Computed values

amorphous SiO2 with 4.1 OH per nm², (cyclopentadienyl)tris(dimethylamido)hafnium adsorbed on a full inhibitor layer of butylphosphonic acid (bound by BuPO3H2 + OH* → PC4H10O3* + H2O; 3.4 per nm²), less one molecule per cell,, 1.45 nm² cell by transition-state theory on r²SCAN+rVV10 (remark: not checked against measurements; one patch of a glass that a learned potential made; the slab has a lower form; with estimated vibrations) -> Arrhenius parameter Ea of molecular desorption at 250 °C 0.92 eV, log10 of the pre-exponential factor for molecular desorption in s⁻¹ at 250 °C 19.1, log10[k_des,mol (s⁻¹)] at 150 °C 8.1, log10[k_des,mol (s⁻¹)] at 250 °C 10.3, log10[k_des,mol (s⁻¹)] at 350 °C 11.7